amorphous InGaZnO4 (cooled at 3 K/ps), Zn atom (bonded to 4 O; 3.76 Å from the defect) at an O vacancy holding one H (charge +1; as H on metal; the missing O was bonded to 1 In, 1 Ga and 2 Zn; nearest metals Ga at 1.9 Å, Zn at 2.1 Å, Zn at 2.5 Å, In at 2.6 Å and Ga at 3.5 Å)
functional: DFT (r2SCAN)
remark: such values missed their lab check; a learned potential made the glass
zinc-67 quadrupolar coupling C_Q: 27.4 MHz
electric-field-gradient (EFG) asymmetry η: 0.61

a-InGaZnO (In:Ga:Zn = 2:1:1), Zn atom (bonded to 4 O; 3.48 Å from the defect) at interstitial H (charge +1; as a hydroxyl; nearest metals Zn at 2.5 Å, In at 2.5 Å, In at 2.6 Å, Ga at 2.7 Å and In at 3.1 Å)
functional: HSE06 on r²SCAN geometries
remark: such values missed their lab check; a learned potential made the glass
zinc-67 quadrupolar coupling C_Q: -25.7 MHz

gallium zinc oxide (amorphous, 1 Ga per 5 Zn), Zn atom (bonded to 5 O; 3.35 Å from the defect) at an O vacancy holding one H (charge -1; as H on metal; the missing O was bonded to 1 Ga and 2 Zn; nearest metals Zn at 1.8 Å, Zn at 2.1 Å, Zn at 2.7 Å, Zn at 2.7 Å and Ga at 2.9 Å)
functional: HSE06 on r²SCAN geometries
remark: such values missed their lab check; a learned potential made the glass; metals trap two of the electrons, and in HSE06 such forms are almost never as stable as charge +1
zinc-67 quadrupolar coupling C_Q: 22.2 MHz

a-InGaZnO (In:Ga:Zn = 1:1:4), Zn atom (bonded to 4 O; 2.63 Å from the defect) at interstitial H (charge -1; as a hydroxyl; nearest metals Zn at 2.5 Å, Zn at 2.5 Å, Zn at 2.5 Å, Zn at 2.6 Å and Zn at 3.1 Å)
functional: HSE06 on r²SCAN geometries
remark: such values missed their lab check; a learned potential made the glass; metals trap two of the electrons, and in HSE06 such forms are almost never as stable as charge +1; the sign means little, as η is near 1
zinc-67 quadrupolar coupling C_Q: 20.9 MHz

amorphous In-Ga-Zn oxide (In:Ga:Zn = 1:3:6), Zn atom (bonded to 4 O at 1.91 to 2.12 Å), defect-free, quenched sample 3
functional: LAK on r²SCAN geometries
remark: such values missed their lab check; a learned potential made the glass
zinc-67 quadrupolar coupling C_Q: 33.9 MHz

amorphous In-Zn oxide (In:Zn = 1:5), Zn atom (bonded to 4 O; to 5 O without the defect; 3.71 Å from the defect) at an O vacancy holding one H (charge +1; as H on metal; the missing O was bonded to 4 Zn; nearest metals Zn at 1.8 Å, Zn at 1.8 Å, Zn at 2.4 Å, Zn at 2.9 Å and Zn at 3.1 Å)
functional: LAK on r²SCAN geometries
remark: such values missed their lab check; a learned potential made the glass
zinc-67 quadrupolar coupling C_Q: 25.7 MHz

a-InGaZnO (In:Ga:Zn = 5:1:6), Zn atom (bonded to 5 O; 4.00 Å from the defect) at an O vacancy (charge +2; the missing O was bonded to 1 In and 3 Zn; nearest metals Zn at 2.0 Å, In at 2.3 Å, Zn at 2.4 Å, Zn at 2.5 Å and In at 3.6 Å)
functional: HSE06 on r²SCAN geometries
remark: such values missed their lab check; a learned potential made the glass
zinc-67 quadrupolar coupling C_Q: 21.7 MHz

a-InGaZnO (In:Ga:Zn = 1:3:2), Zn atom (bonded to 4 O; 2.39 Å from the defect) at interstitial H (charge +1; as a hydroxyl; nearest metals Ga at 2.3 Å, Zn at 2.4 Å, Zn at 2.7 Å, Zn at 2.7 Å and Ga at 3.2 Å)
functional: DFT (r2SCAN)
remark: such values missed their lab check; a learned potential made the glass
zinc-67 quadrupolar coupling C_Q: 21.2 MHz
electric-field-gradient (EFG) asymmetry η: 0.42

a-InGaZnO (In:Ga:Zn = 3:1:2), Zn atom (bonded to 5 O; to 4 O without the defect; 3.78 Å from the defect) at interstitial H (charge -1; as H on metal; nearest metals Ga at 1.6 Å, Zn at 2.1 Å, In at 3.1 Å, Zn at 3.2 Å and In at 3.3 Å)
functional: DFT (r2SCAN)
remark: such values missed their lab check; a learned potential made the glass; usually not the lowest form at this charge; includes a lasting rearrangement of the glass
zinc-67 quadrupolar coupling C_Q: 23.5 MHz
electric-field-gradient (EFG) asymmetry η: 0.67

amorphous In-Ga-Zn oxide (In:Ga:Zn = 4:2:3), Zn atom (bonded to 4 O; to 5 O without the defect; 3.30 Å from the defect) at an O vacancy (charge +2; the missing O was bonded to 3 In and 1 Ga; nearest metals In at 2.0 Å, In at 2.4 Å, In at 2.7 Å, Ga at 2.9 Å and In at 3.2 Å)
functional: HSE06 on r²SCAN geometries
remark: such values missed their lab check; a learned potential made the glass
zinc-67 quadrupolar coupling C_Q: 21.2 MHz

amorphous In-Zn oxide (In:Zn = 1:3), Zn atom (bonded to 4 O; 3.11 Å from the defect) at interstitial H (charge -1; as a hydroxyl; nearest metals Zn at 2.0 Å, Zn at 2.2 Å, Zn at 2.6 Å, In at 2.6 Å and Zn at 2.7 Å)
functional: LAK on r²SCAN geometries
remark: such values missed their lab check; a learned potential made the glass; it may ionize in a larger cell; metals trap two of the electrons, and in HSE06 such forms are almost never as stable as charge +1
zinc-67 quadrupolar coupling C_Q: -11.9 MHz

a-InGaZnO (In:Ga:Zn = 2:1:3), Zn atom (bonded to 4 O at 1.91 to 2.00 Å), pristine structure from quench run 1
functional: DFT (r2SCAN)
remark: such values missed their lab check; a learned potential made the glass
zinc-67 quadrupolar coupling C_Q: -10.0 MHz
electric-field-gradient (EFG) asymmetry η: 0.79

gallium zinc oxide (amorphous, 2 Ga per 1 Zn), Zn atom (bonded to 4 O; 3.95 Å from the defect) at an O vacancy holding one H (charge +1; as H on metal; the missing O was bonded to 3 Ga; nearest metals Ga at 1.8 Å, Ga at 2.0 Å, Ga at 2.3 Å, Ga at 3.3 Å and Zn at 3.4 Å)
functional: LAK on r²SCAN geometries
remark: such values missed their lab check; a learned potential made the glass
zinc-67 quadrupolar coupling C_Q: -27.8 MHz

amorphous In-Ga-Zn oxide (In:Ga:Zn = 1:1:2), Zn atom (bonded to 3 O and 1 H; to 4 O without the defect; 1.82 Å from the defect) at an O vacancy holding one H (charge -1; as H on metal; the missing O was bonded to 1 In, 1 Ga and 2 Zn; nearest metals Zn at 2.0 Å, Ga at 2.0 Å, In at 2.1 Å, Zn at 2.3 Å and Zn at 3.4 Å)
functional: HSE06 on r²SCAN geometries
remark: such values missed their lab check; a learned potential made the glass; it may ionize in a larger cell; metals trap two of the electrons, and in HSE06 such forms are almost never as stable as charge +1
zinc-67 quadrupolar coupling C_Q: 26.2 MHz

indium zinc oxide (amorphous, 1 In per 1 Zn), Zn atom (bonded to 4 O at 1.92 to 2.04 Å), pristine structure from quench run 2
functional: LAK on r²SCAN geometries
remark: such values missed their lab check; a learned potential made the glass
zinc-67 quadrupolar coupling C_Q: 21.8 MHz

amorphous Ga-Zn oxide (Ga:Zn = 1:1), Zn atom (bonded to 5 O at 1.94 to 2.19 Å), defect-free, quenched sample 2
functional: HSE06 on r²SCAN geometries
remark: such values missed their lab check; a learned potential made the glass
zinc-67 quadrupolar coupling C_Q: 9.5 MHz